PBEsol+U gives Au2CrO2 (space group P-3m1) (remark: doubtful) a density of states within about 0.2 eV of the Fermi level of 0.334 states/eV per atom. r2SCAN+SOC predicts that Al$_{5}$N$_{2}$P$_{2}$Sb (space group No. 160) (uniaxial strain ε = +0.75% along [11-20]) (remark: doubtful) has a density of states within about 0.2 eV of the Fermi level of 0.170 states/eV per atom. PBEsol predicts that Ti$_{3}$Ge (space group No. 221) has a density of states within about 0.2 eV of the Fermi level of 1.263 states/eV per atom, a shear modulus (Hill average) of 45.61 GPa, a Young's modulus (Hill average) of 123.0 GPa, a Drude plasma energy (mean over directions) of 3.789 eV, a resistivity times mean free path, ρλ (mean over directions) of 10.55 10⁻¹⁶ Ω m² and a Poisson's ratio (Hill average) of 0.348. r2SCAN predicts that La$_{2}$LiCuZn$_{4}$ (space group No. 38) has a density of states within about 0.2 eV of the Fermi level of 0.473 states/eV per atom. optB86b-vdW predicts that NbNiSi$_{2}$ (space group No. 129) has a density of states within about 0.2 eV of the Fermi level of 0.697 states/eV per atom, a spin polarisation near the Fermi level of 0.59 % and a largest spin moment on one atom of 0.147 μB. PBEsol predicts that Cu$_{2}$TiP$_{2}$ (space group No. 164) has a density of states within about 0.2 eV of the Fermi level of 0.206 states/eV per atom, a shear modulus (Hill average) of 67.45 GPa, a Young's modulus (Hill average) of 175.3 GPa, an elastic constant C11 of 242.9 GPa, an elastic constant C12 of 99.30 GPa and an elastic constant C13 of 100.7 GPa. PBEsol+SOC gives Cr$_{2}$MoFe (space group No. 225) (constrained to the V$_{2}$MoFe lattice) a density of states within about 0.2 eV of the Fermi level of 1.180 states/eV per atom, a largest spin moment on one atom of 2.122 μB and a largest orbital moment on one atom, in size of 0.058 μB. LDA predicts that β-molybdenum digermanide (uniaxial strain ∥ [100]: -3.6%, transverse dimensions constant) has a density of states within about 0.2 eV of the Fermi level of 0.259 states/eV per atom, a mean Fermi velocity of 4.245 10⁵ m/s, an energy relative to the unstrained cell of 22.16 meV/atom and a uniaxial stress, positive in tension of -13.89 GPa. mBEEF predicts that VZrCN (space group No. 109) (constrained to the VNbCN lattice) has a density of states within about 0.2 eV of the Fermi level of 0.516 states/eV per atom. LDA gives Heusler MnPd$_{2}$In a density of states within about 0.2 eV of the Fermi level of 0.489 states/eV per atom, a mean Fermi velocity of 6.498 10⁵ m/s, a spin polarisation near the Fermi level of -24.57 % and a largest spin moment on one atom of 3.793 μB. As measured, it has an ordered moment of 4.3 μB (cubic, for Mn, 4.2 K). r2SCAN+D3(BJ) predicts that Ti$_{3}$RuCd$_{2}$ (space group No. 123) (remark: doubtful: the cells may be in different spin or electronic states, so their differences needn't come from the stated change) has a density of states within about 0.2 eV of the Fermi level of 0.646 states/eV per atom. rVV10 predicts that Ti$_{5}$Mo (space group No. 65) has a density of states within about 0.2 eV of the Fermi level of 1.441 states/eV per atom. r2SCAN+D3(BJ) gives tetrapalladium sulfide (Pd$_{4}$S) (space group No. 114) (uniaxial strain ε = +1% along [110]) a density of states within about 0.2 eV of the Fermi level of 0.490 states/eV per atom, an energy relative to the unstrained cell of 0.579 meV/atom and a uniaxial stress, positive in tension of 1.291 GPa. PBEsol predicts that In5N4P (space group R3m) (-2.25% uniaxial strain along [0001]) has a density of states within about 0.2 eV of the Fermi level of 0.065 states/eV per atom, an energy relative to the unstrained cell of 4.833 meV/atom and a uniaxial stress, positive in tension of -3.891 GPa. LDA+SOC gives SnGeSb2Se5 (space group R3m) a density of states within about 0.2 eV of the Fermi level of 0.101 states/eV per atom. LDA gives Ga$_{3}$Al$_{2}$AsSb$_{4}$ (space group No. 160) a density of states within about 0.2 eV of the Fermi level of 0.038 states/eV per atom. r2SCAN-L gives SnGe$_{3}$C$_{2}$ (space group No. 156) (P = 2.5 GPa) a density of states within about 0.2 eV of the Fermi level of 0.119 states/eV per atom. HSE06 predicts that ZrInSeS (space group No. 160) has a density of states within about 0.2 eV of the Fermi level of 0.423 states/eV per atom and a mean Fermi velocity of 5.155 10⁵ m/s. r2SCAN gives B3N2As (space group P3m1) a density of states within about 0.2 eV of the Fermi level of 0.072 states/eV per atom. rev-vdW-DF2 gives ZnCo$_{2}$Ga (space group No. 225) a density of states within about 0.2 eV of the Fermi level of 0.561 states/eV per atom and a mean Fermi velocity of 3.783 10⁵ m/s. PBEsol predicts that CsZn4BiAs2 (space group P4/mmm, tetragonal) (-1% strain applied along the [001] axis) has a density of states within about 0.2 eV of the Fermi level of 0.148 states/eV per atom, an energy relative to the unstrained cell of 0.295 meV/atom and a uniaxial stress, positive in tension of -0.394 GPa. r2SCAN predicts that YZnGa$_{2}$Al$_{4}$ (space group No. 123) has a density of states within about 0.2 eV of the Fermi level of 0.443 states/eV per atom. r2SCAN predicts that L12 TiPd$_{3}$ (remark: doubtful: the average over energy may be far from the value at the Fermi level itself, and can even change the other way) has a density of states within about 0.2 eV of the Fermi level of 0.511 states/eV per atom. PBEsol gives Hf$_{2}$ZrC$_{2}$ (space group No. 166) a density of states within about 0.2 eV of the Fermi level of 0.448 states/eV per atom, a shear modulus (Hill average) of 80.33 GPa, a Young's modulus (Hill average) of 206.8 GPa, an elastic constant C11 of 375.4 GPa, an elastic constant C12 of 81.56 GPa and an elastic constant C13 of 63.59 GPa. PBEsol gives ReNi$_{5}$ (space group No. 65) a density of states within about 0.2 eV of the Fermi level of 0.998 states/eV per atom, a shear modulus (Hill average) of 114.8 GPa, a Young's modulus (Hill average) of 300.1 GPa, a Poisson's ratio (Hill average) of 0.307, a longitudinal speed of sound in a polycrystal of 5.850 km/s and a transverse speed of sound in a polycrystal of 3.086 km/s. HSE06 gives CaPtSn (space group No. 129) a density of states within about 0.2 eV of the Fermi level of 0.448 states/eV per atom. rev-vdW-DF2 gives AuGeTe$_{4}$ (space group No. 12) (-1.2% isotropic strain within the (010) plane) a density of states within about 0.2 eV of the Fermi level of 0.580 states/eV per atom, an energy relative to the unstrained cell of 2.077 meV/atom and a mean in-plane stress, positive in tension of -1.020 GPa. HSE06 predicts that RhIr$_{2}$ (space group No. 139) (constrained to the RhCu$_{2}$ lattice) has a density of states within about 0.2 eV of the Fermi level of 0.664 states/eV per atom and a mean Fermi velocity of 8.509 10⁵ m/s. PBEsol gives YRu$_{2}$GeSi (space group No. 107) (+2% isotropic strain within the (001) plane) (remark: doubtful: the average over energy may be far from the value at the Fermi level itself, and can even change the other way) a density of states within about 0.2 eV of the Fermi level of 0.480 states/eV per atom. LDA gives La$_{2}$Y$_{2}$PSbBi$_{2}$ (space group No. 10) (+1.2% isotropic strain within the (100) plane) a density of states within about 0.2 eV of the Fermi level of 0.167 states/eV per atom, an energy relative to the unstrained cell of 2.429 meV/atom and a mean in-plane stress, positive in tension of 1.105 GPa. r2SCAN predicts that Rh2PdZn3 (space group P4/mmm) (-0.5% biaxial strain in the (100) plane) has a density of states within about 0.2 eV of the Fermi level of 0.363 states/eV per atom, an energy relative to the unstrained cell of 0.418 meV/atom and a mean in-plane stress, positive in tension of -1.039 GPa. OFR2 gives BaCdGe (space group No. 194) (constrained to the BaAuGe lattice) a density of states within about 0.2 eV of the Fermi level of 0.297 states/eV per atom.